Within DFT-LDA, ordered TiS$_{0.75}$Se$_{0.75}$Te$_{0.5}$ in Pm (on the lattice of Mo4S3Se3Te2) (remark: doubtful) is found to have a density of states within about 0.4 eV of the Fermi level of 0.658 states/eV per atom.
Co$_{11}$Mo$_2$NiTa$_2$ in Amm2 was studied in GGA-PBE, where its density of states within about 0.4 eV of the Fermi level equals 0.900 states/eV per atom, its spin polarisation near the Fermi level equals -6.39 % and its largest spin moment on one atom equals 0.317 μB.
Within GGA-PBE, O$_{10}$Ti$_5$V in Amm2 is found to have a density of states within about 0.4 eV of the Fermi level of 0.533 states/eV per atom, a spin polarisation near the Fermi level of 68.96 % and a largest spin moment on one atom of 2.259 μB.
ReW₃Se₈ in P6̄m2 (4.5 GPa) was studied in GFN1-xTB (tight binding), where its density of states within about 0.4 eV of the Fermi level equals 0.280 states/eV per atom.
Within revPBE, Hf$_2$N$_3$Ti in P-3m1 is found to have a density of states within about 0.4 eV of the Fermi level of 0.345 states/eV per atom.
GeSiW in Cm (-1.6% uniaxial strain along [001]) was studied in GGA-PBEsol, where its density of states within about 0.4 eV of the Fermi level equals 0.193 states/eV per atom, its energy relative to the unstrained cell equals 4.690 meV/atom and its uniaxial stress, positive in tension equals -6.620 GPa.
Within DFT-LDA, CHf$_4$N$_3$ in C2/m (started as C2/m (form 1)) is found to have a density of states within about 0.4 eV of the Fermi level of 0.255 states/eV per atom.
Within r²SCAN, WSnS4 in Imma (+0.5% uniaxial strain along [010]) is found to have a density of states within about 0.4 eV of the Fermi level of 0.358 states/eV per atom, an energy relative to the unstrained cell of 0.073 meV/atom and a uniaxial stress, positive in tension of 0.200 GPa.